Q: What does HSE06 hybrid DFT give for a (11-20) slab of InGa<sub>3</sub>AsSb<sub>3</sub> in R3m (film thickness 8.6 Å)?
A: The calculated band gap E<sub>g</sub> is 1.32 eV.

Q: What does HSE06 hybrid DFT give for a (100) thin film of Ba<sub>2</sub>MgAsSb (~10 Å thick, indexed on the ordered crystal's axes)?
A: The calculated band gap E<sub>g</sub> is 1.26 eV.